1. orthorhombic PtAu2O5 [Pbam, No. 55], no spin: r2SCAN volume 13.8 Å³ per atom
2. C13Sb2H2Br6 [P-1], (019) surface: r2SCAN+rVV10 surface formation energy 0.15 J m-2
3. orthorhombic NaLaRu4As4 [Cmmm, No. 65]: r2SCAN volume 18.6 Å³ per atom
4. CuIn3Te5 [C2]: r2SCAN+rVV10 net magnetization 0.00 μ_B/atom
5. tetragonal Ge (germanium) [I-42d, No. 122]: r2SCAN net magnetization 0.00 μ_B/atom
6. orthorhombic Sc2NbO5 [Pnnm, No. 58]: PET-MAD, harmonic, on a structure that the potential relaxed and DFT didn't lowest zone-center optical phonon frequency (MLIP, imaginary shown as negative) -128 cm⁻¹, maximum phonon frequency at Γ from a machine-learned interatomic potential (no NAC) 764 cm⁻¹, lowest vibrational wavenumber among modes that double the unit cell (machine-learned force field, negative when imaginary) -128 cm⁻¹, MLIP minimum phonon frequency ω_min (negative if imaginary, otherwise 0) -128 cm⁻¹, MLIP maximum phonon frequency 764 cm⁻¹
7. triclinic Li7P3S11 [P-1, No. 2]: r2SCANh net magnetization 0.00 μ_B/atom
8. tetragonal NiScAlS4 [P4_122, No. 91]: r2SCAN+rVV10 maximum local magnetic moment 1.43 Bohr magnetons, μ_0M 0.00 T, FM stabilisation energy against the most favourable competing order -14 meV per magnetic atom
9. hexagonal Zn6FeGaO9 [P6_3/mmc, No. 194]: r2SCAN+U density 5.67 g/cm^3, energy above the convex hull of competing phases 50 meV/atom
10. orthorhombic Li3BaHoO4 [Pnma, No. 62]: r2SCAN density 5.84 g/cm^3, energy above the convex hull of competing phases 3 meV/atom
11. Na2NbSe3 [P63/mcm], u: 2.4, j: 0.28, bands: r2scan, kelvin: 600: r2SCAN+DMFT on the frontier bands at 600 K with U = 2.4 eV and J = 0.28 eV, paramagnetic paramagnetic DMFT energy gap in a low-energy model of the frontier bands 0.0 eV, long-lived local moment along one axis from paramagnetic DMFT on the frontier bands 0.9 Bohr magnetons
12. rhombohedral Al4Mo6O15 [R-3c, No. 167]: r2SCAN+U E-modulus 257 GPa
13. cubic K4Al3Si3O12 [P-43n, No. 218]: r2SCAN density 2.14 g/cm^3, energy above the convex hull of competing phases 16 meV/atom, cohesion energy 5.71 eV/atom, total density of states (TDOS) at E_F 0.01 per eV per atom
14. Ta3O2 [P4/mmm]: r2SCAN formation enthalpy -1.48 eV/atom
15. hexagonal TaFe2As3 [P-6m2, No. 187]: r2SCAN+rVV10 maximum local magnetic moment 2.42 Bohr magnetons, μ_0M 0.00 T, Fermi-level spin polarization magnitude 0.00 %, FM stabilisation energy against the most favourable competing order -72 meV per magnetic atom
16. Zr3Cu5 [C2], no spin: r2SCAN formation enthalpy -0.08 eV/atom
17. rhombohedral NbCr2C2 [R-3m, No. 166]: r2SCAN maximum local magnetic moment 2.09 Bohr magnetons, μ_0M 0.00 T, Fermi-level spin polarization magnitude 0.00 %, FM stabilisation energy against the most favourable competing order -188.9 meV per magnetic atom
18. monoclinic AlTiS3 [C2/m, No. 12]: r2SCAN+U+rVV10 computed energy band gap 0.51 eV
19. tetragonal Cu5TeS4 [I-4, No. 82]: r2SCAN+rVV10 net magnetization 0.00 μ_B/atom
20. triclinic Eu3Cu2Se4 [P-1, No. 2]: r2SCAN (remark: the magnetic order is undecided) maximum local magnetic moment 6.77 Bohr magnetons, μ_0M 1.04 T, Fermi-level spin polarization magnitude 97 %, FM stabilisation energy against the most favourable competing order 1 meV per magnetic atom
21. monoclinic Li4O(O2) [Pm, No. 6]: r2SCAN formation enthalpy -1.70 eV/atom
22. rhombohedral NaMoAsS [R3m, No. 160]: r2SCAN+rVV10 density 5.22 g/cm^3, energy above the convex hull of competing phases 42 meV/atom, cohesion energy 4.09 eV/atom
23. orthorhombic W2GeSi3 [Pmma, No. 51]: r2SCAN formation enthalpy -0.18 eV/atom
24. monoclinic SrCoMoN3 [P2_1/c, No. 14]: r2SCAN computed energy band gap 0.20 eV
25. tetragonal TiSi2N4 [I-42d, No. 122]: r2SCAN computed minimum direct band gap 2.32 eV
26. AuIrO2 [R-3m]: r2SCAN formation enthalpy -0.43 eV/atom
27. orthorhombic BO (boron monoxide) [Pnnm, No. 58], (100) slab: r2SCAN+rVV10 surface formation energy 0.31 J m-2
28. orthorhombic GaSi2Sb [Pmn2_1, No. 31]: r2SCAN+rVV10 formation enthalpy -0.06 eV/atom
29. rhombohedral K4CdP2 [R-3m, No. 166]: HSE06, on r2SCAN's cells pressure coefficient dE_g/dp of the HSE06 bandgap 127 meV per GPa, dE_g/d(ln V) (HSE06) -2.25 eV
30. orthorhombic SnIr2O6 [Pnnm, No. 58]: r2SCAN+rVV10 net magnetization 0.00 μ_B/atom
31. rhombohedral Ca3RhBi3 [R-3m, No. 166]: r2SCAN density 6.68 g/cm^3, energy above the convex hull of competing phases 63 meV/atom, cohesion energy 3.42 eV/atom, total density of states (TDOS) at E_F 0.39 per eV per atom
32. orthorhombic CoTe2 [Pnnm], (120) surface: r2SCAN surface formation energy 0.44 J m-2